[SevenNet-0 (machine-learned potential)] TaTiPb2O6 [P4/mmm]: V/N = 13 Å^3/atom
[GGA-PBEsol] full-Heusler MnRh2Si: ΔH_f = -0.6 eV/atom